EAM (force field) predicts that trigonal Ag2NiAl3 (space group P3m1) (remark: doubtful: it relaxed to a cell whose proportions differ from the given one's by over 8%) has a K_0 of 103 GPa.
GGA-PBEsol gives MgHg3STe3 (space group Amm2) a K_0 of 43 GPa.
optPBE-vdW predicts that tetragonal Rb2ZnCl2Br2 (space group I4/mmm) has a K_0 of 21 GPa.
GGA-PBEsol gives PtNi7B4 (space group Cmm2) a K_0 of 280 GPa.
GGA-PBEsol predicts that LiGaSe2 (space group P-4m2) has a K_0 of 41 GPa.
PET-OMAD-S (machine-learned potential) gives La2Cu2PbSn (space group P-6m2) a K_0 of 66 GPa.
r2SCAN+D3(BJ) predicts that trigonal InSb5Te9 (space group P3m1) has a K_0 of 30 GPa.
PET-MAD-S 1.6 (machine-learned potential) predicts that monoclinic BaAgBiTe3 (space group P2_1/m) has a K_0 of 31 GPa.
r2SCAN+D3(BJ) predicts that rhombohedral ZrSeHBr (space group R3m) has a K_0 of 43 GPa.
PET-OMAD-S (machine-learned potential) gives BaRu2SiP (space group I4mm) a K_0 of 79 GPa.
rVV10+U gives cubic ZrO2 (space group Fm-3m) a K_0 of 235 GPa. When ZrO2 (cubic, Fm-3m) is measured, the bulk modulus is 239 GPa (film, nanostructure, nanocrystalline, 5-10 nm grains, stabilizer-free, derived from indentation, nanoindentation).
PET-OMat-S (machine-learned potential) gives monoclinic Ca2FeRu3Si2P2 (space group Cm) a K_0 of 112 GPa.
r2SCAN meta-GGA predicts that trigonal WNb3C2N2 (space group P3m1) has a K_0 of 327 GPa.
SevenNet-0 (machine-learned potential) gives orthorhombic Nb6Mo5Ni (space group Immm) a K_0 of 220 GPa.
r2SCAN meta-GGA predicts that orthorhombic Ca2PtCuAl4 (space group Amm2) has a K_0 of 63 GPa.
PET-OMat-S (machine-learned potential) gives tetragonal LuPt2Ni (space group P4/mmm) a K_0 of 165 GPa.
GGA-PBEsol gives orthorhombic La2Li2HfZrPt4 (space group C222) a K_0 of 105 GPa.
GGA-PBEsol predicts that hexagonal NbAg2 (space group P6/mmm) has a K_0 of 161 GPa.
MACE-MPA-0 (machine-learned potential) predicts that 6H-SiC has a K_0 of 218 GPa. Experimentally, it has a bulk modulus of 218.4 GPa (6H, pressure derivative fixed at 4.19, XRD).
PET-OMat-S (machine-learned potential) gives cubic Ti4CuTe8 (space group F-43m) a K_0 of 39 GPa.
r2SCAN meta-GGA predicts that B2Al3As4Sb (space group Imm2) has a K_0 of 86 GPa.
PET-OMat-S (machine-learned potential) predicts that Pd2PtC2 (space group C2) has a K_0 of 177 GPa.
MACE-MPA-0 (machine-learned potential) predicts that tetragonal Ba2CaRuS6 (space group I4/m) has a K_0 of 57 GPa.
MACE-MPA-0 (machine-learned potential) predicts that tetragonal TiS (space group I4_1md) has a K_0 of 165 GPa.
PET-OMAD-S (machine-learned potential) predicts that triclinic Sb4As2SeS2 (space group P1) (ordered variant in P1) has a K_0 of 17 GPa.
r2SCAN meta-GGA predicts that tetragonal Ni2CoAl3 (space group P4/mmm) has a K_0 of 187 GPa.
r2SCAN meta-GGA gives tetragonal Mg2TiNbIr2Zn2 (space group P-4m2) a K_0 of 156 GPa.
GGA-PBEsol predicts that tetragonal HfPdCu (space group I4mm) has a K_0 of 168 GPa.
PET-OMAD-S (machine-learned potential) gives orthorhombic AuCu3 (space group Pmm2) a K_0 of 155 GPa. When AuCu3 (phase not stated) is measured, the bulk modulus is 151.8 GPa (300 K, cubic, from single-crystal elastic constants).
GGA-PBEsol gives orthorhombic MnFePtNi (space group Imm2) a K_0 of 180 GPa.
PET-OMat-S (machine-learned potential) predicts that monoclinic NaCa2Fe2N3 (space group Cc) has a K_0 of 64 GPa.
GGA-PBEsol gives cubic Laves phase PuPt2 a K_0 of 187 GPa.